{"formula": "H3PO4-mediated hydrolytic cleavage of the Si–H bond of Si(OH)3-H in water", "case": "3 additional explicit water molecules, 1 M etchant, associative mechanism", "xc": "r²SCAN-D4/SMD//B3LYP-D4", "remark": "this method missed its lab check", "relative Gibbs energy of the pre-reactive complex (25 °C, separated reactants as zero) [kJ mol⁻¹]": 11.3, "free energy of the adduct intermediate relative to the isolated reactants at 25 °C [kJ mol⁻¹]": 56.9, "free-energy change at 25 °C on going from the separated reactants to the second transition state (in which Si–H breaks and 4 H transfers occur) [kJ mol⁻¹]": 79.9, "product-complex free energy at 25 °C, referenced to the free reactants [kJ mol⁻¹]": -61.8}
{"formula": "Ta-O bond cleavage of cluster TaO(OH)2-OTaO(OH)2 (modelling Ta2O5) by aqueous oxalic acid", "case": "3 extra explicit H2O, [etchant] = 1 M, incoming ligand coordinates to the metal first", "xc": "LC-ωPBE-D3(BJ)/SMD//B3LYP-D4", "remark": "this method missed its lab check; includes the metal's uptake of water; the metal may hold too few waters; forms with a further bridge, which can be much lower, were left out", "relative Gibbs energy of the pre-reactive complex (25 °C, separated reactants as zero) [kJ mol⁻¹]": -84.3, "Gibbs energy of activation Δ‡G for TS1 measured from the isolated reactants (formation of the Ta-O bond, 25 °C) [kJ mol⁻¹]": -80.8, "Gibbs energy change at 25 °C from the separated reactants to the first intermediate (bond uncleaved, metal bearing a new group other than water) [kJ mol⁻¹]": -117.2, "Gibbs free energy of TS2 (Ta–O bond formation) relative to the separated reactants at 25 °C [kJ mol⁻¹]": -81.8, "ΔG(IM2) relative to isolated reactants (bond unbroken, new metal-bound group other than H₂O, T = 25 °C) [kJ mol⁻¹]": -155.7, "ΔG‡ of TS3 (step with 2 H transfers) with respect to the separated reactants at 25 °C [kJ mol⁻¹]": -98.7}
{"formula": "aqueous cleavage of the Si-O bond of Si(OH)3-OB(OH)2 (a cluster model of borosilicate glass) by OH⁻ with N(CH3)4⁺", "case": "microsolvated by 3 additional H2O, c(preassociated etchant) = 1 mol/L, associative path", "xc": "PBE0-D3(BJ)/SMD//B3LYP-D4", "remark": "this method missed its lab check", "relative Gibbs energy of the pre-reactive complex (25 °C, separated reactants as zero) [kJ mol⁻¹]": -34.8, "relative Gibbs free energy of TS1 (Si-O bond forming and 2 H transfers, 25 °C, separated reactants set to zero) [kJ mol⁻¹]": 24.6, "free energy of the adduct intermediate relative to the isolated reactants at 25 °C [kJ mol⁻¹]": -4.8, "free energy of the second transition state (Si–O bond breaking) relative to the isolated reactants at 25 °C [kJ mol⁻¹]": 13.0, "product-complex free energy at 25 °C, referenced to the free reactants [kJ mol⁻¹]": -36.1}
{"formula": "breaking of the Zr-O bond in a cluster model of ZrO2, Zr(OH)3-OZr(OH)3, on reaction with OH⁻ in the aqueous phase", "case": "microsolvated with 1 extra H2O, 1 mol·L⁻¹ etchant, hydrolysis mechanism", "xc": "PBE0-D3(BJ)/SMD//B3LYP-D4", "remark": "this method missed its lab check; includes the metal's uptake of water; the metal may hold too few waters; with so few waters the separated reactants lie too high, so the etchant seems too reactive; forms with a further bridge, which can be much lower, were left out", "relative Gibbs energy of the pre-reactive complex (25 °C, separated reactants as zero) [kJ mol⁻¹]": -79.8, "relative Gibbs free energy of the Zr–O cleavage TS at 25 °C (separated reactants = 0) [kJ mol⁻¹]": -30.0, "product-complex free energy at 25 °C, referenced to the free reactants [kJ mol⁻¹]": -35.7}
{"formula": "aqueous oxidation of the Si-Ge bond of Si(OH)2-Ge on an edge of a ten-atom cage cut from silicon and capped with H, as on a (100) face, with Si elsewhere (a cluster model of SiGe) by H2O2", "case": "3 extra explicit H2O, [etchant] = 1 M, multistep oxidation pathway", "xc": "PBE0-D3(BJ)/SMD//B3LYP-D4", "remark": "this method missed its lab check", "relative Gibbs energy of the pre-reactive complex (25 °C, separated reactants as zero) [kJ mol⁻¹]": 9.2, "G_rel of the 1st intermediate (adduct, T = 25 °C, referenced to separated reactants) [kJ mol⁻¹]": 56.7, "Gibbs free energy change from the isolated reactants to the second transition state (involving 2 H transfers) at 25 °C [kJ mol⁻¹]": 68.0, "ΔG(separated reactants → adduct Int2) at 25 °C [kJ mol⁻¹]": 52.0, "Gibbs energy of the third transition state relative to the separated reactants (Ge-O forms, Si-Ge breaks, O-O breaks and 3 H transfers, 25 °C) [kJ/mol]": 67.5, "product-complex free energy at 25 °C, referenced to the free reactants [kJ mol⁻¹]": -417.0}
{"formula": "aqueous-phase scission of the Si-O linkage by H2F3⁻ in the Si(CH3)(OH)2-OSi(OH)3 cluster representing an organosilicate low-κ dielectric", "case": "3 additional explicit water molecules, 1 M etchant, associative mechanism", "xc": "ωB97M-V/C-PCM//B3LYP-D4", "remark": "this method missed its lab check", "relative Gibbs energy of the pre-reactive complex (25 °C, separated reactants as zero) [kJ mol⁻¹]": 1.9, "relative Gibbs free energy of TS1 (Si-F bond forming and 2 H transfers, 25 °C, separated reactants set to zero) [kJ mol⁻¹]": 68.1, "G_rel of the 1st intermediate (adduct, T = 25 °C, referenced to separated reactants) [kJ mol⁻¹]": 65.2, "ΔG(separated reactants → adduct Int2) at 25 °C [kJ mol⁻¹]": 48.8, "free energy of the third transition state (Si-O bond breaking) with respect to the isolated reactants at 25 °C [kJ mol⁻¹]": 53.3, "product-complex free energy at 25 °C, referenced to the free reactants [kJ mol⁻¹]": -0.4}
{"formula": "breaking of the Ge-Si bond in a cluster model of SiGe, GeH2(SiH3)-SiH3, on reaction with OH⁻ in the aqueous phase", "case": "2 additional explicit water molecules, 1 M etchant, direct pathway without adduct formation", "xc": "PBE0-D3(BJ)/SMD//B3LYP-D4", "remark": "this method missed its lab check", "relative Gibbs energy of the pre-reactive complex (25 °C, separated reactants as zero) [kJ mol⁻¹]": 27.7, "ΔG(TS1) vs. separated reactants (Ge-O forms, Ge-Si breaks, 25 °C) [kJ mol⁻¹]": 102.8, "relative Gibbs energy ΔG of the intermediate (bond cleaved, incoming group bound to the central atom, 25 °C, separated reactants as zero) [kJ mol⁻¹]": 96.0, "Gibbs free energy change from the isolated reactants to the second transition state (hydrogen transfer) at 25 °C [kJ mol⁻¹]": 101.1, "product-complex free energy at 25 °C, referenced to the free reactants [kJ mol⁻¹]": 38.7}
{"formula": "the aqueous cleavage of the Zr-O bond of ZrF3-OSi(OH)3 (a cluster model of a silicate of Zr) by acid hydrolysis with H3O⁺", "case": "3 further explicit waters, etchant at 1 mol/L, hydrolysis", "xc": "ωB97M-V/C-PCM//B3LYP-D4", "remark": "this method missed its lab check; includes the metal's uptake of water; the metal may hold too few waters; forms with a further bridge, which can be much lower, were left out", "relative Gibbs energy of the pre-reactive complex (25 °C, separated reactants as zero) [kJ mol⁻¹]": -66.0, "relative Gibbs free energy of the Zr–O cleavage TS at 25 °C (separated reactants = 0) [kJ mol⁻¹]": -70.3, "product-complex free energy at 25 °C, referenced to the free reactants [kJ mol⁻¹]": -75.7}
{"formula": "aqueous cleavage of the Si-O bond of Si(CH=CH2)(CH3)2-OSiH3 (a cluster model of a silylated oxide or low-k film) by acid hydrolysis with H3O⁺", "case": "3 additional explicit water molecules, 1 M etchant, direct pathway without adduct formation", "xc": "ωB97M-V/C-PCM//B3LYP-D4", "remark": "this method missed its lab check; probably too high, as the hydronium must stay beside the bond", "relative Gibbs energy of the pre-reactive complex (25 °C, separated reactants as zero) [kJ mol⁻¹]": 41.0, "Gibbs free energy of the TS relative to separated reactants, Si-O formation with Si-O cleavage and H transfer, at 25 °C [kJ mol⁻¹]": 99.8, "product-complex free energy at 25 °C, referenced to the free reactants [kJ mol⁻¹]": 52.1}
{"formula": "aqueous acid attack by H3O⁺ on cluster-modeled WO3 (WO2(OH)-OWO2OH) with hydrolytic W-O bond rupture", "case": "6 more waters included explicitly, 1 mol dm⁻³ etchant, proceeds by hydrolysis", "xc": "PBE0-D3(BJ)/SMD//B3LYP-D4", "remark": "this method missed its lab check; includes the metal's uptake of water; the metal may hold too few waters; forms with a further bridge, which can be much lower, were left out", "relative Gibbs energy of the pre-reactive complex (25 °C, separated reactants as zero) [kJ mol⁻¹]": -32.1, "relative Gibbs free energy of the W–O cleavage TS at 25 °C (separated reactants = 0) [kJ mol⁻¹]": 18.5, "product-complex free energy at 25 °C, referenced to the free reactants [kJ mol⁻¹]": 0.4}
{"formula": "Si-H bond oxidation by HO2⁻ in water (Si cluster model Si(SiH3)3-H)", "case": "6 extra explicit waters, c(etchant) = 1 mol/L, oxidation in one step", "xc": "ωB97M-V/SMD//B3LYP-D4", "remark": "this method missed its lab check", "relative Gibbs energy of the pre-reactive complex (25 °C, separated reactants as zero) [kJ mol⁻¹]": 15.2, "product-complex free energy at 25 °C, referenced to the free reactants [kJ mol⁻¹]": -399.8}
{"formula": "NH3-assisted hydrolysis of the Ge–Ge bond in the germanium cluster model GeH(GeH3)2-GeH3 in aqueous solution", "case": "3 additional explicit water molecules, 1 M etchant, direct pathway without adduct formation", "xc": "ωB97M-V/C-PCM//B3LYP-D4", "remark": "this method missed its lab check", "relative Gibbs energy of the pre-reactive complex (25 °C, separated reactants as zero) [kJ mol⁻¹]": 46.8, "relative Gibbs energy ΔG of the intermediate (bond cleaved, incoming group bound to the central atom, 25 °C, separated reactants as zero) [kJ mol⁻¹]": 128.2, "Gibbs free energy change from the isolated reactants to the second transition state (hydrogen transfer) at 25 °C [kJ mol⁻¹]": 150.0, "product-complex free energy at 25 °C, referenced to the free reactants [kJ mol⁻¹]": 60.3}